When the (111) surface of CrAu7 (Fm-3m) is calculated with RPBE, the adsorption energy of atomic carbon at the GGA-RPBE level is 3.84 eV.

When the (0001) surface of hexagonal LiPrP (lithium praseodymium phosphide) (P6$_3$/mmc, no. 194) is calculated with RPBE, the adsorption energy of atomic carbon at the GGA-RPBE level is 1.53 eV.